| crystal | system | method | remark | result |
|---|---|---|---|---|
| AlCl3 on AlN(0001) where each top Al atom carries either OH (three in four) or H2O (one in four) | intact molecule, surface coverage 1.00 nm^-2 | HSE06-D3//r2SCAN+rVV10 | not checked against measurements; the slab has an unscreened polarization field; the surface is metastable, as it has a lower form; a bond of the surface opens | adsorption energy E_ads, with ½ E(Al2Cl6) as the adsorbate reference -2.33 eV |
| AlCl3 adsorbed on bare monoclinic HfO2(-111) | coverage 0.76 per nm², intact | HSE06-D3//r2SCAN+rVV10 | not checked against measurements | adsorption energy E_ads, with ½ E(Al2Cl6) as the adsorbate reference -3.08 eV |
| one HCl molecule on free-standing monolayer h-BN with a triangular nine-atom hole (six B and three N) whose 9 rim atoms each carry one H | - | HSE06-D3(BJ) on r2SCAN+rVV10 geometries | r2SCAN+rVV10 missed its lab check on the few such cases measured; the molecule can also react with the sheet | energy of the physisorbed state relative to the separated adsorbate and surface -0.440 eV |
| AlMe2Cl adsorbed on zinc-blende ZnS(110), with one H2S for each top Zn, a third of them split into SH and H | intact molecule, surface coverage 0.82 nm^-2 | ωB97M-V//r2SCAN+rVV10 | not checked against measurements | adsorption energy relative to ½ [AlMe2Cl]2 -0.66 eV |
| BH3 on unpassivated CoSi2(111), Si-Co-Si trilayer-terminated | intact molecule, surface coverage 0.91 nm^-2 | vdW-DF2 | not checked against measurements | adsorption energy E_ads, with ½ E(B2H6) as the adsorbate reference -0.05 eV |
| AlCl3 adsorbed on α-cristobalite SiO2(101) with 4.9 OCH3 per nm² | coverage 0.61 per nm², intact | RPBE-D3//r2SCAN+rVV10 | not checked against measurements; at best metastable, as a reacted form is lower in r2SCAN+rVV10 | adsorption energy E_ads, with ½ E(Al2Cl6) as the adsorbate reference -0.73 eV |
| BH3 adsorbed on bare Ir(111) | coverage 0.98 per nm², intact | rev-vdW-DF2 | the same calculation in r2SCAN+rVV10 missed its lab check; at best metastable, as a reacted form is lower in r2SCAN+rVV10 | adsorption energy E_ads, with ½ E(B2H6) as the adsorbate reference -1.60 eV |
| one H2 molecule on free-standing graphene with a six-atom hole (one ring) | - | RPBE-D3(0) on r2SCAN+rVV10 geometries | r2SCAN+rVV10 missed its lab check on the few such cases measured; the molecule can also react with the sheet | energy of the physisorbed state relative to the separated adsorbate and surface -0.064 eV |